[RPBE//rev-vdW-DF2] adsorbed CH3CH(CH3)O on the N/Ti-terminated (100) surface of TiN, lateral cell area: 1.07 nm² (remark: not checked against measurements; a forced packing, past saturation): ΔE_f per adsorbate at θ = 7.5 nm⁻² (ref. CH4(g), H2O(g), H2(g)) = 4.04 eV
[transition-state theory on r²SCAN+rVV10] single-silanol-terminated (101) surface of α-cristobalite SiO2 with a hydroxyl density of 4.9 nm⁻², etch step (*NH)(*O)2SiF + CH3F(g) → (*NH)(*O)SiF2 + *OCH3 (CH3F breaking the Si-O back bond; NH in place of one of the site's O neighbours), 1.63 nm² slab model (remark: this method missed its lab check on barriers): log10 of the elementary-step rate per free surface site in s⁻¹ from the gas at p = 1 Torr and T = 25 °C = -46.8, log10 of the elementary-step rate per free surface site in s⁻¹ from the gas at p = 1 Torr and T = 250 °C = -26.2, log10 of the elementary-step rate per free surface site in s⁻¹ from the gas at p = 1 Torr and T = 600 °C = -15.0, log10 of the rate constant in s⁻¹ for reaction from the adsorbed state at 25 °C = -43.7, log10 of the rate constant in s⁻¹ for reaction from the adsorbed state at 250 °C = -20.3, log10 of the rate constant in s⁻¹ for reaction from the adsorbed state at 600 °C = -7.7
[ωB97M-V//r²SCAN+rVV10] hydrogen-passivated (2×1) reconstruction of the silicon (001) surface, outside the reaction site, reaction SnH4(g) → SnH3* + H* (dissociative adsorption) at the two atoms of one dimer (bare Ge and bare Ge), lateral cell area of 2.36 nm² (remark: r2SCAN+rVV10 missed its lab check on barriers): energy barrier measured from the adsorbed state = 0.22 eV, E_TS relative to separated reactants = -0.32 eV, E_a,rev = 1.99 eV
[scalar-relativistic MP2] isolated neutral Ar–Ni diatomic system, lowest state found, referenced to the free atoms (remark: not checked against measurements): two-body interaction energy at 0.2 Å separation = 9520.3 eV, two-body interaction energy at 0.25 Å separation = 5932.3 eV, two-body interaction energy at 0.3 Å separation = 3832.5 eV, two-body interaction energy at 0.35 Å separation = 2566.0 eV, two-body interaction energy at 0.4 Å separation = 1789.6 eV, two-body interaction energy at 0.45 Å separation = 1298.2 eV
[DFT-r2SCAN] monoclinic hafnia, ruthenium incorporated on the hafnium sublattice (Ru_Hf), μ_tot(q = -1) = 1 μB, μ_tot(q = -2) = 0 μB (remark: such values missed their lab check): Franck–Condon energy E_FC in final charge state -1, from the ground-state geometry of initial charge state -2 = 0.91 eV, dimensionless Huang–Rhys coupling constant S for the defect relaxing in charge state -1 from its charge -2 geometry = 23, effective vibrational energy ħΩ of the charge -1 state along the -1/-2 configuration coordinate = 33 meV, Franck–Condon energy E_FC in final charge state -2, from the ground-state geometry of initial charge state -1 = 0.84 eV, dimensionless Huang–Rhys coupling constant S for the defect relaxing in charge state -2 from its charge -1 geometry = 22, effective vibrational energy ħΩ of the charge -2 state along the -1/-2 configuration coordinate = 30 meV
[PBE0-D3(BJ)] gas-phase reaction Al(N(CH3)2)2(iPr-amd) → Al(CH3CH(CH3)NC(CH3)NCHCH3)(N(CH3)2)2 + CH3, iPr-amd: N,N'-diisopropylacetamidinate (remark: not checked against measurements): Δ_rH(298 K) = 307.8 kJ/mol, reaction entropy ΔS at T = 298 K and p = 1 bar = 180 J/(mol K)
[DFT-r2SCAN] InGaZnO4 (space group R3m) with 6.25% Be substitution on the Zn sublattice (7.7×10²⁰ cm⁻³), crystal with Ga and Zn in separate layers, periodic array of neutral dopants, at the undoped r2SCAN lattice, site symmetry 3m (remark: not checked against measurements): mean nearest-neighbour distance of beryllium = 1.735 Å, shortest Be nearest-neighbor distance = 1.710 Å, longest Be nearest-neighbor bond length = 1.743 Å, shift of Be away from its nominal lattice site = 0.06 Å, average bond length of the replaced host atom before doping = 1.987 Å
[r²SCAN-D4//ωB97X-D3(BJ)] TaClF4···SiH2ClF product complex formed by gas-phase ligand exchange between TaF5 and SiH2Cl2, singlet state (remark: not checked against measurements): ΔH_298 with respect to the isolated reactants = -46.8 kJ/mol
[r²SCAN + T-matrix and Boltzmann transport] sapphire (aluminum oxide), gallium incorporated on the aluminum sublattice (Ga_Al), 1×10²⁰ cm⁻³ defects in the -2 charge state, Ga displaced from the lattice site on relaxation, without phonon–carrier scattering (remark: this method missed its lab check on dopants that give free carriers; the defect's scattering is probably a little low): average rate of phonon scattering by defects at 2 THz from bond-stiffness changes alone = 1.3 ns⁻¹, average rate of phonon scattering by defects at 3 THz from bond-stiffness changes alone = 6.6 ns⁻¹, average rate of phonon scattering by defects at 4 THz from bond-stiffness changes alone = 25 ns⁻¹, average rate of phonon scattering by defects at 6 THz from bond-stiffness changes alone = 190 ns⁻¹, average rate of phonon scattering by defects at 8 THz from bond-stiffness changes alone = 210 ns⁻¹, average rate of phonon scattering by defects at 12 THz from bond-stiffness changes alone = 240 ns⁻¹
[r²SCAN molecular dynamics] bare Si(100)-p(2×2) surface with asymmetric dimers, recoil ejection of Si from the surface, kick 25° from the outward normal at a random open azimuth to the Si atom, which has 3 Si-Si bonds to the surface and is outermost, 1.18 nm² cell at 0 K, one trajectory after a recoil of 9.555 eV: E_kin,⊥ of the Si atom at 7.89 fs = 7.08 eV, E_kin,⊥ of the Si atom at 15.16 fs = 5.68 eV, E_kin,⊥ of the Si atom at 23.26 fs = 4.19 eV, E_kin,⊥ of the Si atom at 34 fs = 2.85 eV, E_kin,⊥ of the Si atom at 46.1 fs = 2.00 eV, E_kin,⊥ of the Si atom at 61.23 fs = 1.33 eV
[r²SCAN-D4//ωB97X-D3(BJ)] the gas-phase ion-pair formation e⁻ + Sn(O2CH)2 → Sn(O2CH)⁺ + O2CH⁻ + e⁻ (remark: not checked against measurements): thermochemical threshold E_th(0 K) = 7.83 eV
[r²SCAN+rVV10] O-deficient monoclinic Hf0.5Zr0.5O2 (P21/c) with 3.12% of O sites vacant and uncompensated, epitaxial constraint: polar phase (111), biaxial strain 0%, orientation of lowest energy for this phase, 1 SQS, Hf16Zr16O62 (remark: the monoclinic phase is strongly distorted): effective coordination number of hafnium = 6.3, average first-shell bond length of Hf = 2.119 Å, effective coordination number of zirconium = 5.9, average first-shell bond length of Zr = 2.129 Å, effective coordination number of oxygen = 3.2, average first-shell bond length of O = 2.127 Å